| Formula | Space group | System | Theory | Remark | Result |
|---|---|---|---|---|---|
| Ni4Al | I4/m | (001) surface, 3.5 Å film | HSE06 | - | work function φ 4.75 eV |
| tetragonal Ba2AgGa4Ge3 | P-4m2, No. 115 | - | PBEsol | - | density of electronic states g(E) within roughly 0.4 eV on either side of the Fermi level 0.353 states/eV per atom |
| tetragonal La2Nb25C27 | I4/mmm, No. 139 | middle pair | r2SCAN | doubtful | pair interaction energy (negative = attractive) 0.694 eV |
| orthorhombic Hf3TiMn3Ir | Pmmm, No. 47 | - | PBEsol | - | density of electronic states g(E) within roughly 0.4 eV on either side of the Fermi level 0.902 states/eV per atom; spin polarization near EF -34.70 %; polycrystalline shear modulus in the Voigt-Reuss-Hill approximation 80.13 GPa; modulus of elasticity (Hill average) 210.6 GPa; Γ-point frequency of the computational cell's topmost phonon branch 258.4 cm-1; maximum spin magnetic moment on a single atom 0.590 Bohr magnetons |
| monoclinic Co2Cu5 | C2/m, No. 12 | (1 0 0)-oriented surface, 8.2 Å thick film | PBEsol | - | work function φ 4.79 eV |
| tetragonal Sc2PtPd | P4/mmm, No. 123 | neutral Pd-on-Pt antisite defect (Pd_Pt), supercell size: 32 atoms, reference: pure elements | PBEsol | - | ΔEf 0.65 eV |
| tetragonal Pt6AuSn | P4/mmm, No. 123 | Cu at the Au position (Cu_Au), 1 out of 4 | PBEsol | - | density of electronic states g(E) within roughly 0.4 eV on either side of the Fermi level 0.879 states/eV per atom |
| Zn4Ag3 | I4/mmm | - | PBEsol | doubtful: it relaxed to a cell whose proportions differ from the given one's by over 8% | volume 15.0 Å³/atom |
| Nb2Cu | P4/nmm | - | PBEsol | - | volume 15.7 Å³/atom |
| hexagonal LuScO3 | P6_3/mmc, No. 194 | - | SevenNet-l3i5+D3(BJ) (machine-learned potential) | - | volume 13.0 Å³/atom |
| Mg2Cd3S4Te | I-4m2 | Au substituting for Cd (next to 4 S), 1 in 15 | r²SCAN+D3(BJ) | - | total spin magnetic moment of the cell 1 Bohr magnetons; maximum spin magnetic moment on a single atom 0.170 Bohr magnetons |
| orthorhombic La2RhIn8 | Cmmm, No. 65 | Hg at the In position (Hg_In) (site 1 of 3), 1 out of 24 | PBEsol | - | density of electronic states g(E) within roughly 0.4 eV on either side of the Fermi level 0.417 states/eV per atom |